Simulation summary

single Rh adatom at an A-type step on Rh(111) with Bi in every other edge site; transition-state theory on r²SCAN+rVV10 with PBEsol's prefactor (remark: this method missed its lab check on barriers; the adatom is metastable, as it's lower once it enters or rearranges the surface; the slab's magnetism may be an artefact; the added element's arrangement is assumed; only a scale, as the barrier is under 3 kT); on-terrace surface-diffusion hopping rate per path at 250 °C: 1.3e+11 s⁻¹; on-terrace surface-diffusion hopping rate per path at 400 °C: 2.3e+11 s⁻¹
single Cu adatom at an A-type step on Cu(111) with Ta in every other edge site; transition-state theory on PBEsol with r²SCAN+rVV10's prefactor (remark: the same calculation in r2SCAN+rVV10 missed its lab check on barriers; the added element's arrangement is assumed; only a scale, as the barrier is under 3 kT); on-terrace surface-diffusion hopping rate per path at 25 °C: 1.6e+11 s⁻¹; on-terrace surface-diffusion hopping rate per path at 100 °C: 2.6e+11 s⁻¹; on-terrace surface-diffusion hopping rate per path at 250 °C: 4.7e+11 s⁻¹; on-terrace surface-diffusion hopping rate per path at 400 °C: 6.5e+11 s⁻¹
isolated Ir adatom at the A-type step (square microfacet) of Ru(0001); transition-state theory on r²SCAN+rVV10 with PBEsol's prefactor (remark: this method missed its lab check on barriers; the slab's magnetism may be an artefact); on-terrace surface-diffusion hopping rate per path at 25 °C: 93 s⁻¹; on-terrace surface-diffusion hopping rate per path at 100 °C: 12000 s⁻¹; on-terrace surface-diffusion hopping rate per path at 250 °C: 3e+06 s⁻¹; on-terrace surface-diffusion hopping rate per path at 400 °C: 6.3e+07 s⁻¹
lone iridium adatom at a B step on Ir(111) whose edge has indium in every second site; transition-state theory on r²SCAN+rVV10 (remark: this method missed its lab check on barriers; the adatom is metastable, as it's lower once it enters or rearranges the surface; the added element's arrangement is assumed); on-terrace surface-diffusion hopping rate per path at 25 °C: 1.8e+06 s⁻¹; on-terrace surface-diffusion hopping rate per path at 100 °C: 3e+07 s⁻¹; on-terrace surface-diffusion hopping rate per path at 250 °C: 7.3e+08 s⁻¹; on-terrace surface-diffusion hopping rate per path at 400 °C: 4.3e+09 s⁻¹